CaTiN2 (I-42d) | DFT-HSE06 | theoretical smallest direct gap 3.851 eV
RbBrCl2 (R-3m, #166) | vdW-DF2 | elastic Debye temperature 148.8 K
Si2CGe (Pmm2, #25) | vdW-DF | density of states within about 0.2 eV of the Fermi level 0.071 states/eV per atom
Ca2Ti2SnO8 (C2/m, #12) | MACE-MPA-0 (machine-learned potential) | formation energy -2.95 eV per atom
FePt2Ni2 (C2/m, #12) | DFT-r2SCAN | density of states within about 0.4 eV of the Fermi level 1.005 states/eV per atom | spin polarisation near the Fermi level -53.37 % | largest spin moment on one atom 3.123 μB
Ta3Mo2WB6 (C2, #5) | DFT-r2SCAN (remark: without LO-TO splitting) | highest zone-center phonon frequency 689 cm⁻¹
In3AlP3As (Cm, #8) | DFT-PBEsol | volume 24.7 Å³ per atom
Pb3SnS4 (Amm2), +0.8% biaxial strain in the (001) plane | r2SCAN+rVV10 | theoretical band gap 1.15 eV
In3AlAs2Sb2 (Cmm2, #35), -0.5% uniaxial strain parallel to [010] | DFT-r2SCAN | volume 30.1 Å³ per atom
Mg3BAsO3 (P63/mmc) | SevenNet-l3i5 (machine-learned potential) | lowest optical phonon at the zone centre (negative if imaginary) -226.6 cm⁻¹
WMoSiGe3 (Cm, #8), -1% uniaxial strain parallel to [100] | MACE-MPA-0 (machine-learned potential) (remark: without LO-TO splitting) | highest zone-center phonon frequency 308 cm⁻¹
YCu3Al2 (Cmmm, #65) | DFT-PBEsol | longitudinal speed of sound in a polycrystal 5.827 km/s | transverse speed of sound in a polycrystal 3.325 km/s | elastic Debye temperature 442.0 K
NiAs-type NbS, (10-10)-plane biaxial strain: +3% | vdW-DF3-opt1 | lowest optical phonon at the zone centre (negative if imaginary) 121.0 cm⁻¹
HfTiZnIn (P4mm, #99), (001) plane strained biaxially by +2.4%, remaining dimensions unchanged | MS-B86bl | density of states within about 0.2 eV of the Fermi level 1.029 states/eV per atom | mean Fermi velocity 2.504 10⁵ m/s | energy relative to the unstrained cell 13.96 meV/atom | mean in-plane stress, positive in tension 5.111 GPa
K3TaSeTe3 (R3m, #160) | DFT-HSE06 | lowest optical phonon at the zone centre (negative if imaginary) 43.75 cm⁻¹
ordered PtS0.5Se0.5 (P-4m2, #115), -2% uniaxial strain parallel to [110] | DFT-r2SCAN (remark: without LO-TO splitting) | highest zone-center phonon frequency 427 cm⁻¹